Relaxed structures from a DFT study of Sc on Mo's site at the ⟨100⟩ edge dislocation in Mo (Im-3m)

They can include metastable forms and reference structures, such as a clean host or a free molecule. Learned potentials proposed many of the starting structures, and made any amorphous part.

The defect in the dipole's cell (Mo587Sc), relaxed in PBEsol with the first 380 atoms held:
588
Lattice="33.1361 0 0 0.0801 30.9729 2.2131 0 0 8.8525" pbc="T T T"
Mo 2.434 0.115 2.214
Mo 15.677 0.063 2.215
Mo 5.752 0.269 2.214
Mo 12.323 0.321 2.215
Mo 9.05 0.395 2.215
Mo 17.471 2.063 2.214
Mo 3.99 2.324 2.214
Mo 14.122 2.3 2.215
Mo 7.349 2.524 2.214
Mo 10.694 2.629 2.215
Mo 15.973 4.303 2.215
Mo 5.458 4.538 2.214
Mo 12.685 4.525 2.216
Mo 8.857 4.796 2.215
Mo 11.289 6.626 2.218
Mo 14.548 6.554 2.215
Mo 6.757 6.777 2.215
Mo 13.34 8.846 2.216
Mo 7.712 9.121 2.216
Mo 10.466 9.086 2.216
Mo 14.979 11.032 2.215
Mo 12.019 11.245 2.215
Mo 6.087 11.284 2.215
Mo 9.059 11.44 2.216
Mo 16.539 13.212 2.215
Mo 13.554 13.409 2.215
Mo 4.524 13.46 2.214
Mo 7.526 13.598 2.215
Mo 10.556 13.59 2.215
Mo 18.055 15.391 2.215
Mo 2.993 15.645 2.214
Mo 15.066 15.583 2.214
Mo 6.005 15.781 2.215
Mo 9.036 15.83 2.215
Mo 12.066 15.757 2.214
Mo 19.566 17.566 2.213
Mo 1.456 17.835 2.215
Mo 16.581 17.763 2.214
Mo 13.58 17.935 2.214
Mo 4.477 17.969 2.215
Mo 10.555 18.044 2.214
Mo 7.514 18.054 2.215
Mo 24.062 19.534 2.213
Mo 21.101 19.73 2.213
Mo 27.034 19.691 2.214
Mo 18.141 19.942 2.214
Mo 30.007 19.87 2.215
Mo 33.016 20.023 2.215
Mo 15.141 20.119 2.214
Mo 2.918 20.157 2.215
Mo 12.102 20.246 2.214
Mo 5.977 20.26 2.215
Mo 9.043 20.297 2.214
Mo 22.655 21.888 2.212
Mo 25.409 21.853 2.213
Mo 28.334 22.049 2.214
Mo 19.781 22.128 2.212
Mo 31.36 22.201 2.214
Mo 1.3 22.333 2.214
Mo 16.776 22.287 2.213
Mo 4.4 22.446 2.214
Mo 13.705 22.431 2.213
Mo 7.506 22.517 2.214
Mo 10.61 22.515 2.213
Mo 26.363 24.197 2.214
Mo 21.832 24.349 2.211
Mo 18.573 24.421 2.213
Mo 29.548 24.352 2.214
Mo 32.73 24.48 2.214
Mo 2.761 24.602 2.214
Mo 15.397 24.58 2.213
Mo 5.925 24.702 2.214
Mo 9.081 24.747 2.214
Mo 12.236 24.702 2.214
Mo 24.264 26.178 2.214
Mo 20.435 26.449 2.213
Mo 27.663 26.436 2.214
Mo 30.955 26.588 2.214
Mo 1.064 26.721 2.214
Mo 17.148 26.671 2.214
Mo 4.29 26.847 2.214
Mo 13.915 26.841 2.214
Mo 7.504 26.938 2.214
Mo 10.705 26.945 2.214
Mo 22.427 28.345 2.214
Mo 25.771 28.451 2.214
Mo 29.13 28.65 2.214
Mo 18.998 28.674 2.214
Mo 32.45 28.802 2.214
Mo 2.599 28.945 2.214
Mo 15.65 28.911 2.214
Mo 5.874 29.08 2.214
Mo 12.366 29.101 2.214
Mo 9.124 29.161 2.214
Mo 20.797 30.653 2.214
Mo 17.444 30.911 2.214
Mo 4.091 0.192 4.427
Mo 13.983 0.196 4.428
Mo 7.407 0.346 4.428
Mo 10.68 0.395 4.428
Mo 15.801 2.174 4.428
Mo 5.661 2.414 4.427
Mo 12.339 2.514 4.428
Mo 9 2.595 4.428
Mo 14.342 4.405 4.428
Mo 7.144 4.661 4.428
Mo 10.455 4.899 4.429
Mo 16.128 6.475 4.428
Mo 12.932 6.615 4.43
Mo 5.148 6.69 4.428
Mo 8.415 6.878 4.427
Mo 14.824 8.769 4.429
Mo 11.86 8.926 4.429
Mo 6.259 9.002 4.428
Mo 9.098 9.301 4.43
Mo 16.474 10.94 4.428
Mo 13.495 11.123 4.428
Mo 4.602 11.191 4.428
Mo 7.555 11.398 4.428
Mo 10.557 11.389 4.429
Mo 15.046 13.31 4.428
Mo 6.022 13.54 4.428
Mo 12.062 13.508 4.428
Mo 9.043 13.622 4.428
Mo 16.56 15.487 4.427
Mo 4.498 15.715 4.428
Mo 13.567 15.676 4.427
Mo 7.518 15.821 4.428
Mo 10.553 15.811 4.428
Mo 21.059 17.467 4.427
Mo 18.075 17.664 4.427
Mo 33.089 17.759 4.428
Mo 2.965 17.906 4.428
Mo 15.084 17.856 4.427
Mo 5.994 18.022 4.428
Mo 12.071 18.002 4.427
Mo 9.035 18.062 4.428
Mo 22.563 19.585 4.426
Mo 25.565 19.577 4.427
Mo 28.519 19.783 4.427
Mo 19.626 19.851 4.427
Mo 31.508 19.949 4.428
Mo 16.647 20.034 4.427
Mo 1.396 20.094 4.428
Mo 4.446 20.214 4.428
Mo 13.624 20.189 4.427
Mo 7.51 20.289 4.427
Mo 10.575 20.283 4.427
Mo 24.022 21.673 4.425
Mo 21.261 22.048 4.425
Mo 26.861 21.973 4.427
Mo 29.839 22.131 4.427
Mo 18.297 22.206 4.426
Mo 32.895 22.269 4.428
Mo 2.85 22.392 4.428
Mo 15.249 22.365 4.427
Mo 5.954 22.488 4.427
Mo 9.06 22.527 4.427
Mo 12.161 22.481 4.427
Mo 24.705 24.096 4.428
Mo 27.972 24.284 4.427
Mo 20.189 24.36 4.425
Mo 31.15 24.417 4.427
Mo 1.182 24.542 4.427
Mo 16.993 24.499 4.427
Mo 13.82 24.648 4.426
Mo 4.346 24.657 4.427
Mo 7.506 24.734 4.427
Mo 10.661 24.736 4.427
Mo 22.665 26.076 4.426
Mo 25.977 26.314 4.427
Mo 29.329 26.518 4.427
Mo 18.779 26.569 4.427
Mo 32.583 26.655 4.427
Mo 2.68 26.786 4.427
Mo 15.537 26.76 4.427
Mo 5.898 26.898 4.427
Mo 12.31 26.905 4.427
Mo 9.107 26.956 4.427
Mo 24.12 28.38 4.427
Mo 20.781 28.46 4.426
Mo 27.459 28.56 4.428
Mo 30.798 28.727 4.428
Mo 17.319 28.801 4.427
Mo 0.96 28.874 4.427
Mo 4.24 29.016 4.427
Mo 14.005 29.014 4.428
Mo 7.503 29.132 4.427
Mo 10.745 29.151 4.428
Mo 19.138 30.778 4.427
Mo 2.434 0.115 6.641
Mo 15.677 0.063 6.641
Mo 5.753 0.269 6.64
Mo 12.323 0.321 6.641
Mo 9.05 0.395 6.641
Mo 17.471 2.063 6.641
Mo 3.99 2.324 6.64
Mo 14.122 2.3 6.641
Mo 7.349 2.524 6.641
Mo 10.694 2.629 6.641
Mo 15.973 4.303 6.641
Mo 5.458 4.538 6.64
Mo 12.685 4.525 6.642
Mo 8.857 4.797 6.641
Mo 11.289 6.626 6.643
Mo 14.548 6.554 6.642
Mo 6.757 6.777 6.641
Mo 13.34 8.846 6.643
Mo 7.712 9.121 6.642
Mo 10.466 9.086 6.643
Mo 14.979 11.032 6.641
Mo 12.019 11.245 6.641
Mo 6.087 11.284 6.641
Mo 9.059 11.44 6.642
Mo 16.539 13.212 6.641
Mo 13.554 13.409 6.641
Mo 4.524 13.46 6.64
Mo 7.526 13.598 6.641
Mo 10.556 13.59 6.641
Mo 18.055 15.391 6.641
Mo 2.993 15.645 6.641
Mo 15.066 15.583 6.64
Mo 6.005 15.781 6.641
Mo 9.036 15.83 6.641
Mo 12.066 15.757 6.641
Mo 19.566 17.566 6.64
Mo 1.456 17.835 6.641
Mo 16.581 17.763 6.64
Mo 13.58 17.935 6.64
Mo 4.477 17.969 6.641
Mo 10.555 18.044 6.64
Mo 7.514 18.054 6.641
Mo 24.062 19.534 6.639
Mo 21.101 19.73 6.64
Mo 27.034 19.691 6.64
Mo 18.141 19.942 6.64
Mo 30.007 19.87 6.641
Mo 33.016 20.023 6.641
Mo 15.141 20.119 6.64
Mo 2.918 20.157 6.641
Mo 12.102 20.246 6.64
Mo 5.977 20.26 6.641
Mo 9.043 20.297 6.64
Mo 22.655 21.888 6.638
Mo 25.409 21.853 6.639
Mo 28.334 22.049 6.641
Mo 19.781 22.128 6.638
Mo 31.36 22.201 6.641
Mo 1.3 22.333 6.641
Mo 16.776 22.287 6.639
Mo 4.4 22.446 6.641
Mo 13.705 22.431 6.64
Mo 7.506 22.517 6.64
Mo 10.61 22.515 6.64
Mo 26.363 24.197 6.64
Mo 21.832 24.348 6.638
Mo 18.573 24.421 6.639
Mo 29.548 24.352 6.64
Mo 32.73 24.48 6.64
Mo 2.761 24.602 6.641
Mo 15.397 24.58 6.64
Mo 5.925 24.702 6.64
Mo 9.081 24.747 6.64
Mo 12.236 24.702 6.64
Mo 24.264 26.178 6.64
Mo 20.435 26.449 6.639
Mo 27.662 26.436 6.641
Mo 30.955 26.588 6.64
Mo 1.064 26.721 6.64
Mo 17.148 26.671 6.64
Mo 4.29 26.847 6.64
Mo 13.915 26.841 6.64
Mo 7.504 26.938 6.64
Mo 10.705 26.945 6.64
Mo 22.427 28.345 6.64
Mo 25.771 28.451 6.64
Mo 29.13 28.65 6.641
Mo 18.998 28.674 6.64
Mo 32.45 28.802 6.641
Mo 2.599 28.945 6.64
Mo 15.65 28.911 6.64
Mo 5.874 29.08 6.64
Mo 12.366 29.101 6.641
Mo 9.124 29.161 6.64
Mo 20.797 30.653 6.64
Mo 17.444 30.911 6.64
Mo 4.091 0.192 8.854
Mo 13.983 0.196 8.854
Mo 7.407 0.346 8.854
Mo 10.68 0.395 8.855
Mo 15.801 2.174 8.855
Mo 5.661 2.414 8.854
Mo 12.339 2.514 8.855
Mo 9 2.595 8.855
Mo 14.341 4.405 8.855
Mo 7.144 4.661 8.855
Mo 10.456 4.897 8.856
Mo 16.128 6.475 8.855
Mo 12.932 6.615 8.857
Mo 5.148 6.69 8.855
Mo 8.415 6.878 8.854
Mo 14.824 8.769 8.856
Mo 11.86 8.926 8.856
Mo 6.259 9.002 8.855
Mo 9.098 9.301 8.856
Mo 16.474 10.94 8.855
Mo 13.495 11.123 8.855
Mo 4.602 11.192 8.854
Mo 7.555 11.398 8.854
Mo 10.557 11.389 8.855
Mo 15.046 13.31 8.855
Mo 6.022 13.54 8.855
Mo 12.062 13.508 8.855
Mo 9.043 13.622 8.855
Mo 16.56 15.487 8.854
Mo 4.498 15.715 8.855
Mo 13.567 15.676 8.854
Mo 7.518 15.821 8.855
Mo 10.553 15.811 8.854
Mo 21.059 17.467 8.853
Mo 18.075 17.664 8.854
Mo 33.089 17.759 8.855
Mo 2.965 17.906 8.854
Mo 15.084 17.856 8.854
Mo 5.994 18.022 8.855
Mo 12.071 18.002 8.854
Mo 9.035 18.062 8.854
Mo 22.563 19.585 8.853
Mo 25.565 19.577 8.854
Mo 28.519 19.783 8.854
Mo 19.626 19.851 8.853
Mo 31.508 19.949 8.854
Mo 16.647 20.034 8.854
Mo 1.396 20.094 8.855
Mo 4.446 20.214 8.854
Mo 13.624 20.189 8.854
Mo 7.51 20.289 8.854
Mo 10.575 20.283 8.854
Mo 24.022 21.673 8.852
Mo 21.261 22.048 8.852
Mo 26.862 21.973 8.853
Mo 29.839 22.131 8.854
Mo 18.297 22.206 8.853
Mo 32.895 22.269 8.854
Mo 2.85 22.392 8.854
Mo 15.249 22.365 8.853
Mo 5.954 22.488 8.854
Mo 9.06 22.527 8.854
Mo 12.161 22.481 8.854
Mo 24.705 24.096 8.854
Mo 27.972 24.284 8.854
Mo 20.189 24.36 8.852
Mo 31.15 24.417 8.854
Mo 1.182 24.542 8.854
Mo 16.992 24.499 8.854
Mo 13.82 24.648 8.853
Mo 4.346 24.657 8.854
Mo 7.506 24.734 8.854
Mo 10.661 24.736 8.853
Mo 22.666 26.076 8.853
Mo 25.977 26.314 8.854
Mo 29.329 26.518 8.854
Mo 18.779 26.569 8.853
Mo 32.583 26.655 8.854
Mo 2.68 26.786 8.854
Mo 15.537 26.76 8.854
Mo 5.898 26.898 8.854
Mo 12.31 26.905 8.854
Mo 9.107 26.956 8.854
Mo 24.121 28.38 8.854
Mo 20.781 28.46 8.853
Mo 27.459 28.56 8.855
Mo 30.798 28.727 8.854
Mo 17.319 28.801 8.854
Mo 0.96 28.874 8.854
Mo 4.24 29.016 8.854
Mo 14.005 29.014 8.854
Mo 7.503 29.132 8.854
Mo 10.745 29.151 8.854
Mo 19.138 30.778 8.854
Mo 23.996 1.814 2.217
Mo 20.754 1.872 2.214
Mo 27.246 1.89 2.214
Mo 30.522 2.029 2.217
Mo 0.671 2.171 2.214
Mo 22.415 4.029 2.215
Mo 25.616 4.025 2.208
Mo 19.205 4.133 2.215
Mo 28.83 4.119 2.209
Mo 32.056 4.253 2.215
Mo 2.166 4.386 2.215
Mo 24.034 6.225 2.209
Mo 20.882 6.272 2.216
Mo 27.195 6.271 2.215
Mo 17.723 6.394 2.215
Mo 30.364 6.371 2.208
Mo 0.392 6.493 2.215
Mo 3.573 6.622 2.214
Mo 19.411 8.543 2.216
Mo 22.498 8.459 2.22
Mo 25.59 8.458 2.176
Mo 28.746 8.532 2.176
Mo 31.832 8.643 2.219
Mo 16.342 8.687 2.215
Mo 1.766 8.773 2.214
Mo 4.789 8.926 2.213
Mo 21.016 10.729 2.216
Mo 24.074 10.679 2.209
Mo 27.144 10.72 2.216
Mo 30.207 10.82 2.209
Mo 17.979 10.856 2.214
Mo 0.107 10.952 2.214
Mo 3.115 11.105 2.213
Mo 22.566 12.93 2.215
Mo 25.607 12.931 2.208
Mo 19.54 13.04 2.215
Mo 28.644 13.016 2.208
Mo 31.665 13.139 2.215
Mo 1.532 13.296 2.214
Mo 24.083 15.144 2.216
Mo 21.054 15.218 2.214
Mo 27.115 15.199 2.213
Mo 30.128 15.329 2.216
Mo 33.129 15.488 2.214
Mo 22.563 17.387 2.213
Mo 25.593 17.378 2.214
Mo 28.597 17.516 2.215
Mo 31.59 17.682 2.214
Mo 24.07 30.58 2.214
Mo 27.368 30.703 2.215
Mo 30.687 30.859 2.214
Mo 0.777 0.038 4.427
Mo 22.372 1.82 4.427
Mo 25.617 1.841 4.427
Mo 19.112 1.96 4.427
Mo 28.882 1.957 4.428
Mo 32.166 2.095 4.427
Mo 2.325 2.245 4.427
Mo 24.018 4.024 4.428
Mo 20.813 4.068 4.428
Mo 27.222 4.069 4.427
Mo 17.584 4.214 4.428
Mo 30.434 4.194 4.427
Mo 0.534 4.318 4.428
Mo 3.79 4.457 4.427
Mo 22.447 6.237 4.428
Mo 25.586 6.203 4.428
Mo 19.297 6.325 4.428
Mo 28.805 6.282 4.427
Mo 31.95 6.431 4.428
Mo 1.974 6.556 4.427
Mo 24.061 8.447 4.428
Mo 20.957 8.493 4.428
Sc 27.167 8.484 4.428
Mo 17.872 8.609 4.428
Mo 30.271 8.584 4.426
Mo 0.229 8.705 4.427
Mo 3.281 8.844 4.428
Mo 22.536 10.693 4.427
Mo 25.588 10.725 4.427
Mo 19.493 10.787 4.428
Mo 28.696 10.8 4.427
Mo 31.736 10.883 4.427
Mo 1.617 11.026 4.427
Mo 24.089 12.906 4.427
Mo 21.052 12.973 4.428
Mo 27.127 12.964 4.427
Mo 18.037 13.118 4.428
Mo 30.153 13.062 4.427
Mo 33.165 13.216 4.427
Mo 3.027 13.378 4.427
Mo 22.565 15.168 4.427
Mo 25.602 15.155 4.427
Mo 19.551 15.3 4.428
Mo 28.623 15.261 4.427
Mo 31.63 15.411 4.428
Mo 1.494 15.568 4.427
Mo 24.077 17.354 4.427
Mo 27.098 17.436 4.427
Mo 30.093 17.597 4.428
Mo 22.439 30.576 4.427
Mo 25.712 30.626 4.428
Mo 29.031 30.78 4.428
Mo 32.344 30.933 4.427
Mo 23.996 1.814 6.638
Mo 20.754 1.872 6.641
Mo 27.247 1.89 6.641
Mo 30.522 2.029 6.638
Mo 0.671 2.171 6.641
Mo 22.416 4.029 6.64
Mo 25.616 4.026 6.646
Mo 19.205 4.133 6.641
Mo 28.83 4.119 6.646
Mo 32.056 4.253 6.64
Mo 2.167 4.386 6.64
Mo 24.034 6.225 6.646
Mo 20.882 6.272 6.64
Mo 27.195 6.271 6.64
Mo 17.723 6.394 6.642
Mo 30.364 6.372 6.645
Mo 0.392 6.493 6.64
Mo 3.573 6.622 6.641
Mo 19.411 8.543 6.641
Mo 22.499 8.459 6.636
Mo 31.832 8.642 6.635
Mo 16.342 8.687 6.643
Mo 1.766 8.773 6.64
Mo 4.789 8.925 6.641
Mo 21.016 10.729 6.64
Mo 24.074 10.679 6.645
Mo 27.145 10.72 6.638
Mo 30.207 10.82 6.645
Mo 17.979 10.856 6.642
Mo 0.107 10.952 6.639
Mo 3.114 11.105 6.641
Mo 22.566 12.93 6.64
Mo 25.607 12.93 6.646
Mo 19.54 13.041 6.641
Mo 28.644 13.017 6.646
Mo 31.665 13.139 6.639
Mo 1.532 13.296 6.64
Mo 24.083 15.144 6.637
Mo 21.054 15.218 6.641
Mo 27.115 15.199 6.64
Mo 30.128 15.329 6.638
Mo 33.129 15.488 6.641
Mo 22.564 17.387 6.64
Mo 25.593 17.378 6.64
Mo 28.597 17.516 6.641
Mo 31.59 17.682 6.641
Mo 24.07 30.578 6.64
Mo 27.368 30.704 6.641
Mo 30.687 30.857 6.641
Mo 25.589 8.457 6.678
Mo 28.745 8.531 6.678
Mo 0.779 0.037 8.854
Mo 22.373 1.821 8.853
Mo 25.616 1.836 8.853
Mo 19.115 1.96 8.854
Mo 28.882 1.953 8.854
Mo 32.163 2.098 8.854
Mo 2.323 2.247 8.853
Mo 24.012 4.014 8.854
Mo 20.81 4.068 8.854
Mo 27.222 4.069 8.854
Mo 17.583 4.214 8.854
Mo 30.441 4.185 8.853
Mo 0.539 4.319 8.854
Mo 3.792 4.456 8.853
Mo 22.46 6.239 8.854
Mo 25.616 6.224 8.853
Mo 19.299 6.326 8.855
Mo 28.773 6.302 8.853
Mo 31.937 6.433 8.854
Mo 1.972 6.557 8.853
Mo 24.068 8.446 8.854
Mo 20.965 8.493 8.854
Mo 27.167 8.488 8.854
Mo 17.873 8.609 8.855
Mo 30.263 8.583 8.853
Mo 0.221 8.705 8.853
Mo 3.28 8.844 8.854
Mo 22.547 10.69 8.854
Mo 25.613 10.701 8.853
Mo 19.496 10.787 8.854
Mo 28.674 10.778 8.853
Mo 31.725 10.879 8.853
Mo 1.614 11.026 8.854
Mo 24.084 12.915 8.853
Mo 21.049 12.973 8.854
Mo 27.127 12.962 8.853
Mo 18.036 13.118 8.854
Mo 30.158 13.072 8.853
Mo 0.032 13.217 8.853
Mo 3.028 13.378 8.853
Mo 22.566 15.166 8.853
Mo 25.602 15.159 8.853
Mo 19.553 15.299 8.854
Mo 28.624 15.266 8.853
Mo 31.629 15.41 8.854
Mo 1.493 15.568 8.854
Mo 24.077 17.353 8.853
Mo 27.098 17.437 8.853
Mo 30.093 17.596 8.854
Mo 22.439 30.576 8.854
Mo 25.713 30.626 8.853
Mo 29.031 30.78 8.853
Mo 32.344 30.934 8.855

The defect in the perfect supercell (Mo251Sc), relaxed in PBEsol with the first 46 atoms held:
252
Lattice="21.9088 0 0 10.9544 19.9182 0 0 0 8.8525" pbc="T T T"
Mo 10.954 2.213 0
Mo 10.954 6.639 0
Mo 9.39 8.853 0
Mo 12.519 8.853 0
Mo 15.649 8.853 0
Mo 20.344 11.066 0
Mo 23.474 11.066 0
Mo 26.604 11.066 0
Mo 21.909 13.279 0
Mo 21.909 17.705 0
Mo 10.954 0 2.213
Mo 10.954 4.426 2.213
Mo 9.39 6.639 2.213
Mo 12.519 6.639 2.213
Mo 7.825 8.853 2.213
Mo 10.954 8.853 2.213
Mo 14.084 8.853 2.213
Mo 18.779 11.066 2.213
Mo 21.909 11.066 2.213
Mo 25.039 11.066 2.213
Mo 20.344 13.279 2.213
Mo 23.474 13.279 2.213
Mo 21.909 15.492 2.213
Mo 10.954 2.213 4.426
Mo 10.954 6.639 4.426
Mo 9.39 8.853 4.426
Mo 12.519 8.853 4.426
Mo 15.649 8.853 4.426
Mo 20.344 11.066 4.426
Mo 23.474 11.066 4.426
Mo 26.604 11.066 4.426
Mo 21.909 13.279 4.426
Mo 21.909 17.705 4.426
Mo 10.954 0 6.639
Mo 10.954 4.426 6.639
Mo 9.39 6.639 6.639
Mo 12.519 6.639 6.639
Mo 7.825 8.853 6.639
Mo 10.954 8.853 6.639
Mo 14.084 8.853 6.639
Mo 18.779 11.066 6.639
Mo 21.909 11.066 6.639
Mo 25.039 11.066 6.639
Mo 20.344 13.279 6.639
Mo 23.474 13.279 6.639
Mo 21.909 15.492 6.639
Sc 0 0 -0.001
Mo 3.132 0 0
Mo 6.264 0 0.001
Mo 9.389 0 0.001
Mo 12.519 0 -0.001
Mo 15.644 0 -0.001
Mo 18.777 0 0
Mo 4.706 2.214 0
Mo 7.827 2.214 0
Mo 14.081 2.214 -0.001
Mo 17.202 2.215 0
Mo 1.591 2.25 0
Mo 20.316 2.251 -0.001
Mo 3.126 4.42 0.001
Mo 6.257 4.427 0
Mo 9.389 4.426 0
Mo 12.519 4.426 0
Mo 15.65 4.428 -0.001
Mo 18.782 4.42 -0.001
Mo 21.909 4.435 -0.001
Mo 4.698 6.644 0
Mo 7.827 6.641 0
Mo 14.082 6.641 0
Mo 17.211 6.644 -0.001
Mo 20.343 6.642 -0.001
Mo 23.474 6.641 0
Mo 6.26 8.851 0
Mo 18.778 8.854 0
Mo 21.909 8.854 0
Mo 25.039 8.853 0
Mo 7.824 11.065 0
Mo 10.954 11.066 0
Mo 14.085 11.065 0
Mo 17.214 11.068 0
Mo 9.389 13.277 0
Mo 12.52 13.277 0.001
Mo 15.652 13.275 0
Mo 18.781 13.278 0
Mo 25.036 13.277 0
Mo 28.166 13.274 0
Mo 10.954 15.484 0
Mo 14.081 15.498 0.001
Mo 17.212 15.491 0
Mo 20.344 15.492 0
Mo 23.474 15.492 0
Mo 26.606 15.491 0
Mo 12.547 17.668 0.001
Mo 15.661 17.704 0
Mo 18.782 17.704 0
Mo 25.036 17.704 0
Mo 28.156 17.704 0
Mo 31.271 17.668 0
Mo 4.707 0.001 2.208
Mo 7.829 0.001 2.212
Mo 14.08 0 2.213
Mo 17.201 0 2.209
Mo 3.134 2.216 2.219
Mo 6.262 2.215 2.213
Mo 9.39 2.214 2.214
Mo 12.518 2.214 2.213
Mo 15.646 2.214 2.211
Mo 18.774 2.215 2.217
Mo 21.908 2.215 2.211
Mo 4.695 4.428 2.213
Mo 7.825 4.428 2.213
Mo 14.083 4.427 2.212
Mo 17.214 4.427 2.212
Mo 20.344 4.437 2.218
Mo 23.474 4.437 2.219
Mo 6.261 6.64 2.214
Mo 15.648 6.64 2.213
Mo 18.778 6.639 2.21
Mo 21.908 6.644 2.213
Mo 25.039 6.638 2.211
Mo 17.213 8.856 2.213
Mo 20.343 8.855 2.212
Mo 23.475 8.855 2.212
Mo 26.605 8.856 2.213
Mo 6.259 11.062 2.214
Mo 9.389 11.064 2.213
Mo 12.52 11.064 2.213
Mo 15.65 11.063 2.213
Mo 7.824 13.28 2.21
Mo 10.955 13.275 2.213
Mo 14.085 13.28 2.211
Mo 17.215 13.279 2.213
Mo 26.603 13.278 2.213
Mo 9.389 15.482 2.218
Mo 12.519 15.481 2.219
Mo 15.649 15.492 2.213
Mo 18.78 15.492 2.213
Mo 25.038 15.491 2.212
Mo 28.167 15.491 2.212
Mo 10.954 17.702 2.212
Mo 14.088 17.704 2.219
Mo 17.216 17.705 2.213
Mo 20.344 17.704 2.214
Mo 23.473 17.704 2.213
Mo 26.601 17.704 2.212
Mo 29.729 17.703 2.218
Mo 1.59 0.001 2.251
Mo 20.316 0 2.25
Mo 0 0 4.427
Mo 3.122 0.002 4.427
Mo 6.256 0 4.427
Mo 9.39 0 4.426
Mo 12.519 0 4.427
Mo 15.653 0 4.425
Mo 18.787 -0.001 4.425
Mo 1.563 2.231 4.426
Mo 4.694 2.213 4.427
Mo 7.826 2.214 4.426
Mo 14.082 2.213 4.426
Mo 17.215 2.212 4.426
Mo 20.345 2.23 4.425
Mo 3.131 4.43 4.427
Mo 6.26 4.427 4.427
Mo 9.389 4.426 4.426
Mo 12.518 4.426 4.426
Mo 15.648 4.427 4.426
Mo 18.778 4.43 4.426
Mo 21.908 4.435 4.426
Mo 4.697 6.643 4.426
Mo 7.825 6.64 4.426
Mo 14.084 6.64 4.426
Mo 17.213 6.642 4.426
Mo 20.343 6.646 4.425
Mo 23.475 6.646 4.426
Mo 6.26 8.851 4.426
Mo 18.778 8.853 4.426
Mo 21.909 8.855 4.426
Mo 25.039 8.852 4.426
Mo 7.824 11.066 4.426
Mo 10.955 11.064 4.426
Mo 14.085 11.066 4.426
Mo 17.214 11.068 4.426
Mo 9.388 13.273 4.426
Mo 12.52 13.273 4.427
Mo 15.65 13.277 4.426
Mo 18.779 13.279 4.426
Mo 25.038 13.279 4.426
Mo 28.167 13.276 4.426
Mo 10.955 15.484 4.426
Mo 14.085 15.489 4.427
Mo 17.215 15.492 4.427
Mo 20.345 15.492 4.426
Mo 23.474 15.492 4.426
Mo 26.603 15.491 4.425
Mo 29.732 15.488 4.426
Mo 12.518 17.689 4.427
Mo 15.648 17.707 4.427
Mo 18.78 17.705 4.426
Mo 25.037 17.704 4.426
Mo 28.169 17.706 4.426
Mo 31.3 17.688 4.426
Mo 1.592 0.001 6.603
Mo 4.707 0 6.644
Mo 7.829 0 6.639
Mo 14.079 0 6.64
Mo 17.201 0 6.644
Mo 20.319 0 6.601
Mo 3.134 2.216 6.635
Mo 6.262 2.214 6.641
Mo 9.39 2.214 6.639
Mo 12.518 2.214 6.638
Mo 15.647 2.214 6.639
Mo 18.774 2.215 6.633
Mo 21.909 2.216 6.64
Mo 4.696 4.428 6.64
Mo 7.825 4.427 6.64
Mo 14.083 4.427 6.639
Mo 17.214 4.427 6.639
Mo 20.344 4.438 6.633
Mo 23.475 4.437 6.634
Mo 6.261 6.64 6.639
Mo 15.648 6.64 6.639
Mo 18.778 6.639 6.642
Mo 21.908 6.644 6.639
Mo 25.04 6.639 6.642
Mo 17.213 8.856 6.639
Mo 20.343 8.855 6.639
Mo 23.475 8.855 6.639
Mo 26.605 8.856 6.639
Mo 6.259 11.062 6.639
Mo 9.389 11.064 6.64
Mo 12.52 11.064 6.64
Mo 15.65 11.063 6.639
Mo 7.824 13.28 6.641
Mo 10.955 13.275 6.639
Mo 14.085 13.28 6.642
Mo 17.215 13.279 6.639
Mo 26.603 13.278 6.639
Mo 9.389 15.482 6.634
Mo 12.519 15.482 6.635
Mo 15.649 15.492 6.64
Mo 18.78 15.492 6.64
Mo 25.038 15.491 6.639
Mo 28.168 15.491 6.639
Mo 10.954 17.703 6.642
Mo 14.089 17.704 6.635
Mo 17.216 17.705 6.641
Mo 20.345 17.705 6.639
Mo 23.473 17.704 6.638
Mo 26.601 17.704 6.639
Mo 29.729 17.703 6.634
Mo 29.737 15.499 8.852
